DFT results

Task: estimate the HSE06 result for V_O defect in the interface region of SiO2 on Si(001) (depth 0.2 Å in Si (interface 2), site coordinated by 2 Si) (remark: one site in one model; shallow levels aren't counted).
Answer: stable defect charge state q from VBM to CBM of Si 0.00 e